Relaxed structures from a DFT study of Fe at the coincidence interface of Mo(110) with β-Si3N4(0001)

They can include metastable forms and reference structures, such as a clean host or a free molecule. Learned potentials proposed many of the starting structures, and made any amorphous part.

A slab (FeMo90N64Si48, net moment 5.9 μB), relaxed in r2SCAN with the first 43 atoms held:
203
Lattice="0 7.7175 0 -13.6428 0 0 0 0 36.51" pbc="T T F"
N -2.222 1.028 15.489
N -11.529 1.501 15.456
N -6.637 1.457 15.515
Si -1.19 2.458 15.539
N -9.056 4.964 15.523
N -4.761 5.199 15.489
N -13.46 5.405 15.544
Si -8.401 1.648 15.637
Si -4.013 3.615 15.604
N -2.261 3.849 15.639
Si -1.586 5.47 15.646
Si -10.848 7.625 15.613
Si -7.99 6.339 15.655
N -9.079 0.025 15.752
Si -12.052 2.371 16.849
Si -2.784 0.249 16.934
Si -5.623 1.343 16.92
N -0.108 2.521 16.851
Si -5.175 6.053 16.932
N -4.514 7.683 16.855
N -8.998 2.539 17.006
N -4.45 2.666 16.996
N -11.335 4.028 17.02
Si -9.538 4.213 17.011
Si -12.49 5.491 16.966
N -6.906 6.341 17.044
N -11.491 6.929 17.059
N -2.11 6.243 17.164
Mo -10.009 7.399 18.808
Mo -0.08 2.378 18.908
Mo -10.734 2.497 18.911
Mo -8.019 2.453 18.875
Mo -2.741 2.455 18.899
Mo -0.84 5.131 18.929
Mo -3.559 5.167 18.913
Mo -12.633 7.645 18.93
Mo -7.268 7.608 18.887
Mo -5.392 2.706 18.978
Mo -6.336 5.132 18.998
Mo -1.684 7.586 19.049
Mo -4.545 7.692 19.109
Mo -11.815 4.852 19.179
Mo -9.018 5.067 19.243
Fe -0.273 1.126 6.649
N -2.327 4.331 6.629
N -9.184 0.079 6.746
Si -0.741 3.56 6.792
N -1.798 7.688 6.815
N -11.948 1.25 6.931
N -6.679 1.489 6.907
N -9.161 4.971 6.93
N -4.94 5.333 6.858
Si -11.01 7.525 6.863
Si -3.95 4.094 7.105
N -0.034 5.178 7.101
Si -1.603 5.952 7.12
Si -8.262 1.474 7.164
Si -8.344 6.334 7.167
N -4.58 0.072 8.219
Si -5.61 1.504 8.203
N -11.414 3.87 8.249
Si -5.356 6.171 8.233
Si -2.828 0.071 8.312
Si -12.094 2.272 8.305
N -0.263 2.548 8.294
N -4.416 2.867 8.253
Si -9.645 4.099 8.273
N -8.982 2.45 8.37
Si -12.471 5.27 8.361
N -7.122 6.412 8.373
N -11.413 6.669 8.375
N -2.304 6.189 8.656
N -2.269 0.997 9.714
N -6.59 1.535 9.749
N -4.894 5.268 9.749
N -9.122 0.028 9.78
N -11.649 1.423 9.767
Si -8.367 1.645 9.824
Si -1.267 2.424 9.751
Si -4.065 3.702 9.779
N -2.296 3.821 9.816
N -9.126 4.89 9.796
Si -8.083 6.314 9.843
Si -10.893 7.546 9.795
N -13.441 5.314 9.851
Si -1.572 5.404 9.937
N -4.571 0.009 11.186
Si -2.808 0.181 11.192
Si -5.613 1.439 11.187
Si -12.127 2.281 11.198
N -0.251 2.415 11.191
N -4.546 2.84 11.216
N -11.399 3.886 11.231
Si -9.636 4.073 11.236
Si -5.309 6.119 11.198
N -8.874 2.48 11.26
Si -12.436 5.31 11.265
N -7.075 6.314 11.262
N -2.057 6.308 11.333
N -11.375 6.722 11.262
N -2.289 1.029 12.634
N -11.61 1.445 12.637
N -6.603 1.466 12.647
Si -1.234 2.444 12.642
N -4.817 5.256 12.643
N -9.093 0.031 12.733
Si -8.365 1.638 12.705
Si -4.036 3.671 12.671
N -2.274 3.863 12.703
N -9.107 4.913 12.678
N -13.426 5.344 12.712
Si -8.05 6.326 12.719
Si -10.851 7.572 12.698
Si -1.557 5.47 12.755
Si -12.103 2.323 14.05
N -4.566 0.001 14.107
Si -2.806 0.193 14.076
Si -5.611 1.427 14.082
N -0.224 2.448 14.065
N -8.862 2.483 14.15
N -4.526 2.812 14.114
N -11.38 3.931 14.148
Si -9.605 4.087 14.126
Si -12.421 5.352 14.13
Si -5.285 6.102 14.088
N -7.044 6.315 14.153
N -2.078 6.309 14.184
N -11.358 6.758 14.163
Mo -11.738 1.161 21.085
Mo -9.001 1.205 21.11
Mo -1.755 3.78 21.105
Mo -13.565 6.322 21.148
Mo -6.291 1.245 21.184
Mo -3.559 1.249 21.162
Mo -0.844 1.197 21.208
Mo -12.665 3.713 21.195
Mo -7.186 3.774 21.233
Mo -4.471 3.817 21.183
Mo -2.658 6.342 21.179
Mo -10.837 6.35 21.19
Mo -8.09 6.417 21.23
Mo -5.4 6.364 21.187
Mo -9.899 3.729 21.253
Mo -13.566 2.472 23.394
Mo -10.833 2.476 23.405
Mo -8.099 2.487 23.422
Mo -5.366 2.5 23.407
Mo -2.649 2.505 23.402
Mo -11.752 5.062 23.41
Mo -9.022 5.071 23.43
Mo -6.292 5.066 23.419
Mo -3.558 5.074 23.401
Mo -0.828 5.058 23.394
Mo -12.648 7.626 23.406
Mo -9.936 7.644 23.399
Mo -7.198 7.65 23.399
Mo -4.466 7.647 23.413
Mo -1.741 7.639 23.392
Mo -11.744 1.206 25.629
Mo -9.013 1.21 25.642
Mo -6.284 1.216 25.641
Mo -3.552 1.214 25.629
Mo -0.826 1.211 25.624
Mo -12.651 3.78 25.632
Mo -9.925 3.78 25.634
Mo -7.192 3.785 25.643
Mo -4.463 3.788 25.641
Mo -1.735 3.782 25.627
Mo -13.564 6.354 25.63
Mo -10.833 6.356 25.643
Mo -8.106 6.36 25.645
Mo -5.373 6.364 25.639
Mo -2.643 6.356 25.633
Mo -13.56 2.498 27.871
Mo -10.832 2.501 27.879
Mo -8.105 2.5 27.879
Mo -5.37 2.499 27.878
Mo -2.642 2.498 27.873
Mo -11.742 5.071 27.874
Mo -9.011 5.075 27.883
Mo -6.282 5.072 27.88
Mo -3.553 5.071 27.875
Mo -0.825 5.071 27.875
Mo -12.652 7.645 27.875
Mo -9.925 7.645 27.878
Mo -7.192 7.647 27.881
Mo -4.464 7.643 27.877
Mo -1.736 7.644 27.874
Mo -11.743 1.216 30.003
Mo -9.013 1.217 30.006
Mo -6.281 1.214 30.003
Mo -3.549 1.216 30.005
Mo -0.824 1.217 30.003
Mo -12.648 3.789 30.005
Mo -9.924 3.787 30.005
Mo -7.189 3.789 30.004
Mo -4.457 3.788 30.003
Mo -1.729 3.789 29.999
Mo -13.559 6.359 30.002
Mo -10.831 6.363 30.007
Mo -8.104 6.359 30.005
Mo -5.371 6.361 30.004
Mo -2.642 6.362 30.001

A slab (FeMo89N64Si48, net moment 2.8 μB), relaxed in r2SCAN with the first 43 atoms held:
202
Lattice="0 7.7175 0 -13.6428 0 0 0 0 36.51" pbc="T T F"
N -2.222 1.028 15.489
N -11.529 1.501 15.456
N -6.637 1.457 15.515
Si -1.19 2.458 15.539
N -9.056 4.964 15.523
N -4.761 5.199 15.489
N -13.46 5.405 15.544
Si -8.401 1.648 15.637
Si -4.013 3.615 15.604
N -2.261 3.849 15.639
Si -1.586 5.47 15.646
Si -10.848 7.625 15.613
Si -7.99 6.339 15.655
N -9.079 0.025 15.752
Si -12.052 2.371 16.849
Si -2.784 0.249 16.934
Si -5.623 1.343 16.92
N -0.108 2.521 16.851
Si -5.175 6.053 16.932
N -4.514 7.683 16.855
N -8.998 2.539 17.006
N -4.45 2.666 16.996
N -11.335 4.028 17.02
Si -9.538 4.213 17.011
Si -12.49 5.491 16.966
N -6.906 6.341 17.044
N -11.491 6.929 17.059
N -2.11 6.243 17.164
Mo -10.009 7.399 18.808
Mo -0.08 2.378 18.908
Mo -10.734 2.497 18.911
Mo -8.019 2.453 18.875
Mo -2.741 2.455 18.899
Mo -0.84 5.131 18.929
Mo -3.559 5.167 18.913
Mo -12.633 7.645 18.93
Mo -7.268 7.608 18.887
Mo -5.392 2.706 18.978
Mo -6.336 5.132 18.998
Mo -1.684 7.586 19.049
Mo -4.545 7.692 19.109
Mo -11.815 4.852 19.179
Mo -9.018 5.067 19.243
N -2.41 3.795 6.497
N -9.098 0.029 6.713
N -1.873 0.23 6.809
N -11.558 1.437 6.895
N -6.64 1.445 6.903
N -9.15 4.947 6.907
N -4.887 5.223 6.893
Si -10.786 0.058 7.145
Si -8.218 1.483 7.145
Si -3.953 3.922 7.078
N -0.085 5.213 7.13
Si -8.269 6.264 7.15
Si -1.348 6.432 7.174
Si -0.992 3.717 7.252
N -4.593 0.026 8.236
Si -5.609 1.453 8.236
Si -12.1 2.283 8.24
Si -5.3 6.111 8.23
Si -2.848 0.13 8.269
N -0.217 2.624 8.312
N -4.47 2.808 8.322
N -11.4 3.899 8.256
Si -9.632 4.082 8.262
N -8.932 2.447 8.364
Si -12.441 5.278 8.379
N -7.087 6.366 8.372
N -11.386 6.698 8.35
N -2.233 6.223 8.601
N -2.277 1.004 9.722
Si -1.247 2.401 9.744
N -2.271 3.824 9.748
N -9.125 0.025 9.761
N -11.676 1.431 9.754
N -6.596 1.494 9.769
Si -8.353 1.641 9.827
Si -4.068 3.679 9.781
N -9.121 4.884 9.785
N -4.857 5.258 9.765
N -13.419 5.354 9.848
Si -8.071 6.301 9.833
Si -10.896 7.575 9.832
Si -1.565 5.426 9.913
N -4.567 0.004 11.195
Si -2.807 0.184 11.187
Si -5.607 1.429 11.198
Si -12.132 2.286 11.191
N -0.251 2.417 11.191
N -4.537 2.831 11.228
N -11.397 3.889 11.229
Si -9.633 4.071 11.231
Si -5.298 6.115 11.199
N -8.873 2.477 11.257
Si -12.431 5.311 11.273
N -7.071 6.307 11.256
N -2.059 6.304 11.318
N -11.371 6.725 11.268
N -2.283 1.023 12.634
N -11.609 1.448 12.632
Si -1.235 2.44 12.641
N -4.817 5.254 12.648
N -9.089 0.032 12.725
N -6.601 1.466 12.653
Si -8.361 1.639 12.706
Si -4.037 3.67 12.676
N -2.274 3.861 12.685
N -9.106 4.912 12.673
N -13.426 5.346 12.71
Si -1.56 5.468 12.746
Si -8.046 6.323 12.715
Si -10.847 7.578 12.707
Si -12.103 2.324 14.05
N -4.564 0 14.109
Si -2.805 0.191 14.077
Si -5.608 1.426 14.087
N -0.224 2.45 14.062
N -8.862 2.483 14.147
N -4.523 2.81 14.117
N -11.38 3.932 14.144
Si -9.604 4.088 14.126
Si -12.423 5.352 14.132
Si -5.284 6.102 14.091
N -7.044 6.315 14.151
N -2.078 6.306 14.178
N -11.357 6.758 14.162
Mo -11.74 1.158 21.086
Mo -9.004 1.202 21.11
Mo -1.757 3.776 21.104
Mo -13.567 6.319 21.147
Mo -6.294 1.242 21.184
Mo -3.562 1.246 21.163
Mo -0.847 1.193 21.209
Mo -12.668 3.71 21.193
Mo -7.188 3.77 21.231
Mo -4.474 3.814 21.184
Mo -10.841 6.348 21.189
Mo -2.661 6.338 21.18
Mo -8.092 6.414 21.231
Mo -5.405 6.362 21.186
Mo -9.901 3.727 21.254
Mo -13.572 2.466 23.394
Mo -10.84 2.469 23.403
Mo -8.106 2.48 23.421
Mo -5.372 2.493 23.41
Mo -2.656 2.5 23.403
Mo -11.758 5.056 23.409
Mo -9.031 5.063 23.427
Mo -6.299 5.06 23.421
Mo -3.562 5.069 23.397
Mo -0.834 5.051 23.393
Mo -12.654 7.619 23.407
Mo -9.941 7.636 23.4
Mo -7.204 7.644 23.402
Mo -4.471 7.641 23.413
Mo -1.745 7.633 23.391
Mo -11.753 1.198 25.628
Mo -9.024 1.203 25.64
Mo -6.293 1.207 25.635
Mo -3.559 1.201 25.627
Mo -0.835 1.2 25.623
Mo -12.66 3.77 25.631
Mo -9.93 3.772 25.638
Mo -7.204 3.78 25.641
Mo -4.471 3.777 25.64
Mo -1.744 3.771 25.627
Mo -13.573 6.344 25.629
Mo -10.841 6.348 25.644
Mo -2.656 6.346 25.636
Mo -8.115 6.353 25.644
Mo -5.38 6.351 25.636
Mo -13.57 2.485 27.872
Mo -10.842 2.494 27.875
Mo -8.096 2.48 27.888
Mo -5.377 2.495 27.857
Mo -2.654 2.481 27.874
Mo -11.751 5.061 27.873
Mo -9.019 5.069 27.883
Mo -6.292 5.06 27.881
Mo -3.566 5.055 27.874
Mo -0.837 5.057 27.873
Mo -12.663 7.635 27.877
Mo -9.934 7.639 27.879
Mo -7.207 7.628 27.86
Mo -4.494 7.64 27.885
Mo -1.748 7.628 27.87
Mo -11.753 1.205 30.005
Mo -9.041 1.224 29.992
Fe -6.293 1.202 29.98
Mo -3.548 1.183 29.991
Mo -0.84 1.199 30.005
Mo -4.499 3.746 29.992
Mo -12.656 3.768 30.002
Mo -9.924 3.782 30
Mo -7.222 3.789 29.991
Mo -1.751 3.772 29.991
Mo -5.362 6.332 29.99
Mo -2.668 6.341 29.995
Mo -13.575 6.352 29.998
Mo -10.834 6.352 29.999
Mo -8.087 6.373 29.993

A slab (FeMo90N64Si48, net moment 2.2 μB), relaxed in r2SCAN with the first 43 atoms held:
203
Lattice="0 7.7175 0 -13.6428 0 0 0 0 36.51" pbc="T T F"
N -2.222 1.028 15.489
N -11.529 1.501 15.456
N -6.637 1.457 15.515
Si -1.19 2.458 15.539
N -9.056 4.964 15.523
N -4.761 5.199 15.489
N -13.46 5.405 15.544
Si -8.401 1.648 15.637
Si -4.013 3.615 15.604
N -2.261 3.849 15.639
Si -1.586 5.47 15.646
Si -10.848 7.625 15.613
Si -7.99 6.339 15.655
N -9.079 0.025 15.752
Si -12.052 2.371 16.849
Si -2.784 0.249 16.934
Si -5.623 1.343 16.92
N -0.108 2.521 16.851
Si -5.175 6.053 16.932
N -4.514 7.683 16.855
N -8.998 2.539 17.006
N -4.45 2.666 16.996
N -11.335 4.028 17.02
Si -9.538 4.213 17.011
Si -12.49 5.491 16.966
N -6.906 6.341 17.044
N -11.491 6.929 17.059
N -2.11 6.243 17.164
Mo -10.009 7.399 18.808
Mo -0.08 2.378 18.908
Mo -10.734 2.497 18.911
Mo -8.019 2.453 18.875
Mo -2.741 2.455 18.899
Mo -0.84 5.131 18.929
Mo -3.559 5.167 18.913
Mo -12.633 7.645 18.93
Mo -7.268 7.608 18.887
Mo -5.392 2.706 18.978
Mo -6.336 5.132 18.998
Mo -1.684 7.586 19.049
Mo -4.545 7.692 19.109
Mo -11.815 4.852 19.179
Mo -9.018 5.067 19.243
N -2.41 3.796 6.496
N -9.098 0.026 6.712
N -1.874 0.225 6.806
N -11.557 1.435 6.894
N -6.64 1.443 6.903
N -9.15 4.944 6.906
N -4.887 5.221 6.892
Si -10.786 0.056 7.144
Si -8.218 1.481 7.145
Si -3.953 3.92 7.078
N -0.085 5.211 7.129
Si -8.269 6.262 7.149
Si -1.35 6.427 7.172
Si -0.991 3.715 7.251
N -4.593 0.024 8.235
Si -5.609 1.451 8.236
Si -12.1 2.281 8.239
Si -5.3 6.109 8.229
Si -2.848 0.127 8.268
N -0.217 2.621 8.311
N -4.469 2.806 8.322
N -11.4 3.896 8.255
Si -9.632 4.08 8.261
N -11.386 6.697 8.35
N -8.932 2.445 8.363
Si -12.441 5.276 8.378
N -7.087 6.364 8.371
N -2.233 6.22 8.6
N -2.277 1.002 9.721
Si -1.247 2.398 9.743
N -2.27 3.822 9.747
N -9.124 0.023 9.76
N -11.675 1.429 9.753
N -6.596 1.493 9.769
Si -8.353 1.639 9.827
Si -4.068 3.677 9.781
N -9.121 4.882 9.784
N -4.856 5.256 9.765
N -13.419 5.352 9.848
Si -8.071 6.3 9.832
Si -10.895 7.573 9.832
Si -1.565 5.424 9.913
N -4.567 0.003 11.194
Si -2.807 0.183 11.186
Si -5.607 1.428 11.198
Si -12.131 2.285 11.19
N -0.251 2.416 11.19
N -4.536 2.83 11.228
N -11.397 3.888 11.228
Si -9.633 4.07 11.231
Si -5.298 6.113 11.198
N -8.873 2.475 11.256
Si -12.431 5.31 11.272
N -7.071 6.306 11.255
N -2.059 6.302 11.317
N -11.371 6.724 11.268
N -2.283 1.022 12.633
N -11.609 1.448 12.632
Si -1.235 2.439 12.64
N -4.817 5.253 12.648
N -9.089 0.031 12.724
N -6.601 1.465 12.653
Si -8.361 1.638 12.706
Si -4.037 3.669 12.676
N -2.274 3.86 12.685
N -9.107 4.911 12.672
N -13.426 5.345 12.71
Si -1.559 5.467 12.746
Si -8.046 6.323 12.714
Si -10.847 7.577 12.706
Si -12.103 2.323 14.049
N -4.564 0 14.108
Si -2.804 0.191 14.077
Si -5.608 1.426 14.087
N -0.224 2.449 14.062
N -8.862 2.483 14.147
N -4.523 2.81 14.117
N -11.38 3.932 14.144
Si -9.604 4.088 14.126
Si -12.423 5.352 14.132
Si -5.284 6.102 14.091
N -7.044 6.314 14.15
N -2.078 6.305 14.178
N -11.357 6.758 14.162
Mo -11.741 1.157 21.086
Mo -9.004 1.202 21.112
Mo -1.759 3.777 21.106
Mo -13.568 6.319 21.147
Mo -6.293 1.243 21.185
Mo -3.562 1.246 21.161
Mo -0.848 1.194 21.208
Mo -12.668 3.711 21.193
Mo -7.19 3.771 21.232
Mo -4.474 3.814 21.182
Mo -10.842 6.347 21.193
Mo -2.661 6.339 21.179
Mo -8.094 6.413 21.233
Mo -5.405 6.362 21.187
Mo -9.902 3.726 21.252
Mo -13.572 2.467 23.395
Mo -10.839 2.472 23.406
Mo -8.107 2.481 23.423
Mo -5.375 2.49 23.404
Mo -2.658 2.499 23.403
Mo -11.756 5.059 23.407
Mo -9.028 5.065 23.432
Mo -6.299 5.058 23.42
Mo -3.565 5.068 23.402
Mo -0.833 5.053 23.395
Mo -12.654 7.622 23.407
Mo -9.941 7.639 23.401
Mo -7.207 7.643 23.402
Mo -4.473 7.639 23.414
Mo -1.747 7.634 23.392
Mo -11.75 1.196 25.626
Mo -9.022 1.203 25.644
Mo -6.293 1.207 25.642
Mo -3.561 1.205 25.631
Mo -0.834 1.205 25.621
Mo -12.661 3.772 25.634
Mo -9.936 3.774 25.638
Mo -7.2 3.775 25.646
Mo -4.472 3.78 25.643
Mo -1.744 3.774 25.62
Mo -13.573 6.347 25.631
Mo -10.843 6.349 25.644
Mo -2.654 6.347 25.63
Mo -8.115 6.352 25.647
Mo -5.386 6.359 25.636
Mo -13.556 2.513 27.837
Mo -3.579 5.036 27.841
Mo -10.842 2.496 27.878
Mo -8.114 2.49 27.883
Mo -5.374 2.472 27.885
Mo -2.648 2.488 27.867
Mo -11.76 5.078 27.88
Mo -9.025 5.066 27.886
Mo -6.295 5.058 27.879
Mo -0.842 5.062 27.87
Mo -12.661 7.642 27.876
Mo -9.937 7.639 27.88
Mo -7.203 7.633 27.882
Mo -4.476 7.627 27.878
Mo -1.748 7.634 27.868
Mo -11.75 1.2 30.014
Mo -9.026 1.207 30.007
Mo -6.286 1.195 30.012
Mo -0.823 1.229 30.007
Mo -12.665 3.785 29.991
Mo -9.938 3.779 30.005
Mo -7.202 3.774 30.004
Mo -4.464 3.771 29.988
Mo -1.742 3.778 30.012
Mo -8.117 6.347 30.007
Mo -2.668 6.327 30.007
Mo -10.85 6.358 30.016
Mo -5.388 6.355 30.014
Mo -3.544 1.184 30.082
Mo -13.589 6.37 30.08
Fe -1.744 7.635 31.851

A slab (FeMo89N64Si48, net moment 3 μB), relaxed in r2SCAN with the first 43 atoms held:
202
Lattice="0 7.7175 0 -13.6428 0 0 0 0 36.51" pbc="T T F"
N -2.222 1.028 15.489
N -11.529 1.501 15.456
N -6.637 1.457 15.515
Si -1.19 2.458 15.539
N -9.056 4.964 15.523
N -4.761 5.199 15.489
N -13.46 5.405 15.544
Si -8.401 1.648 15.637
Si -4.013 3.615 15.604
N -2.261 3.849 15.639
Si -1.586 5.47 15.646
Si -10.848 7.625 15.613
Si -7.99 6.339 15.655
N -9.079 0.025 15.752
Si -12.052 2.371 16.849
Si -2.784 0.249 16.934
Si -5.623 1.343 16.92
N -0.108 2.521 16.851
Si -5.175 6.053 16.932
N -4.514 7.683 16.855
N -8.998 2.539 17.006
N -4.45 2.666 16.996
N -11.335 4.028 17.02
Si -9.538 4.213 17.011
Si -12.49 5.491 16.966
N -6.906 6.341 17.044
N -11.491 6.929 17.059
N -2.11 6.243 17.164
Mo -10.009 7.399 18.808
Mo -0.08 2.378 18.908
Mo -10.734 2.497 18.911
Mo -8.019 2.453 18.875
Mo -2.741 2.455 18.899
Mo -0.84 5.131 18.929
Mo -3.559 5.167 18.913
Mo -12.633 7.645 18.93
Mo -7.268 7.608 18.887
Mo -5.392 2.706 18.978
Mo -6.336 5.132 18.998
Mo -1.684 7.586 19.049
Mo -4.545 7.692 19.109
Mo -11.815 4.852 19.179
Mo -9.018 5.067 19.243
N -2.412 3.794 6.496
N -9.099 0.03 6.712
N -1.876 0.228 6.806
N -11.559 1.438 6.895
N -6.641 1.446 6.903
N -9.152 4.947 6.907
N -4.888 5.223 6.892
Si -10.788 0.059 7.144
Si -8.219 1.484 7.145
Si -3.954 3.922 7.079
N -0.086 5.214 7.129
Si -8.271 6.265 7.15
Si -1.35 6.432 7.173
Si -0.994 3.718 7.252
N -4.595 0.026 8.236
Si -5.61 1.453 8.236
Si -12.1 2.284 8.239
Si -5.301 6.111 8.23
Si -2.85 0.13 8.268
N -0.218 2.626 8.312
N -4.471 2.808 8.322
N -11.401 3.899 8.255
Si -9.633 4.083 8.262
N -11.387 6.699 8.349
N -8.934 2.448 8.363
Si -12.442 5.279 8.378
N -7.089 6.367 8.372
N -2.234 6.223 8.601
N -2.278 1.004 9.721
Si -1.248 2.401 9.744
N -2.272 3.824 9.748
N -9.125 0.025 9.76
N -11.676 1.431 9.753
N -6.597 1.494 9.769
Si -8.354 1.641 9.827
Si -4.069 3.679 9.781
N -9.122 4.884 9.785
N -4.858 5.258 9.765
N -13.42 5.354 9.848
Si -8.071 6.302 9.832
Si -10.896 7.575 9.832
Si -1.566 5.426 9.913
N -4.568 0.005 11.194
Si -2.808 0.185 11.186
Si -5.608 1.429 11.198
Si -12.132 2.286 11.191
N -0.252 2.418 11.191
N -4.538 2.831 11.228
N -11.397 3.889 11.228
Si -9.634 4.071 11.231
Si -5.298 6.115 11.199
N -8.874 2.477 11.256
Si -12.432 5.311 11.272
N -7.072 6.308 11.255
N -2.06 6.304 11.318
N -11.371 6.725 11.268
N -2.284 1.023 12.634
N -11.609 1.449 12.632
Si -1.236 2.44 12.641
N -4.817 5.254 12.647
N -9.09 0.032 12.724
N -6.601 1.466 12.653
Si -8.361 1.639 12.706
Si -4.038 3.67 12.676
N -2.274 3.861 12.685
N -9.107 4.912 12.673
N -13.427 5.346 12.71
Si -1.56 5.468 12.746
Si -8.047 6.323 12.715
Si -10.847 7.579 12.706
Si -12.103 2.324 14.049
N -4.565 0 14.108
Si -2.805 0.191 14.077
Si -5.609 1.426 14.087
N -0.224 2.45 14.062
N -8.863 2.484 14.147
N -4.523 2.81 14.117
N -11.38 3.932 14.144
Si -9.604 4.089 14.126
Si -12.423 5.352 14.132
Si -5.284 6.102 14.091
N -7.044 6.315 14.15
N -2.078 6.306 14.178
N -11.358 6.758 14.162
Mo -11.742 1.156 21.086
Mo -9.005 1.201 21.11
Mo -1.759 3.776 21.105
Mo -13.569 6.317 21.148
Mo -6.295 1.24 21.182
Mo -3.562 1.246 21.162
Mo -0.848 1.194 21.209
Mo -12.669 3.709 21.194
Mo -7.19 3.77 21.233
Mo -4.474 3.813 21.182
Mo -10.841 6.346 21.191
Mo -2.661 6.337 21.179
Mo -8.094 6.413 21.23
Mo -5.405 6.359 21.187
Mo -9.903 3.725 21.252
Mo -13.574 2.463 23.394
Mo -10.839 2.468 23.404
Mo -8.108 2.475 23.415
Mo -5.375 2.49 23.406
Mo -2.661 2.5 23.407
Mo -0.836 5.049 23.394
Mo -11.76 5.053 23.41
Mo -9.029 5.063 23.43
Mo -6.3 5.058 23.418
Mo -3.566 5.066 23.4
Mo -12.655 7.618 23.406
Mo -9.939 7.632 23.405
Mo -7.204 7.642 23.398
Mo -4.472 7.64 23.406
Mo -1.749 7.63 23.391
Mo -11.755 1.193 25.627
Mo -9.021 1.199 25.637
Mo -6.295 1.204 25.632
Mo -3.566 1.2 25.624
Mo -0.837 1.2 25.623
Mo -12.659 3.769 25.633
Mo -9.931 3.766 25.629
Mo -7.197 3.775 25.638
Mo -4.488 3.785 25.649
Mo -1.747 3.769 25.625
Mo -13.576 6.341 25.631
Mo -10.842 6.345 25.642
Mo -5.389 6.349 25.632
Mo -2.659 6.345 25.627
Mo -8.102 6.338 25.654
Fe -6.294 5.058 27.837
Mo -13.573 2.485 27.87
Mo -10.838 2.483 27.88
Mo -8.097 2.508 27.864
Mo -5.388 2.491 27.869
Mo -2.662 2.483 27.862
Mo -11.75 5.055 27.87
Mo -9.011 5.057 27.87
Mo -3.578 5.06 27.863
Mo -0.843 5.057 27.871
Mo -12.665 7.629 27.875
Mo -9.93 7.63 27.867
Mo -7.2 7.624 27.873
Mo -4.497 7.606 27.863
Mo -1.756 7.632 27.874
Mo -4.51 3.796 29.942
Mo -8.081 6.318 29.946
Mo -11.753 1.196 29.996
Mo -9.016 1.199 30
Mo -6.296 1.199 29.996
Mo -3.575 1.201 29.999
Mo -0.844 1.203 29.997
Mo -12.658 3.773 29.994
Mo -9.92 3.75 29.997
Mo -7.213 3.753 29.99
Mo -1.758 3.772 29.984
Mo -13.578 6.341 29.992
Mo -10.831 6.346 29.991
Mo -5.376 6.364 29.99
Mo -2.674 6.366 29.994
